Within derived from AMSET without the carriers' screening of phonons (r2SCAN's bands fitted to HSE06's, with spin-orbit coupling), and from the phonons' Boltzmann equation (r2SCAN), monoclinic La(CN<sub>2</sub>)Br [#11] is found to have an n-type zT_max at 900 K with κ<sub>lat</sub> extrapolated from 300 K of 0.245.
Within r2SCAN+U, with HSE06's ε∞, gamma-CoV<sub>2</sub>O<sub>6</sub> is found to have a highest optical phonon frequency for q → 0 including the nonanalytic term of 1024 1/cm.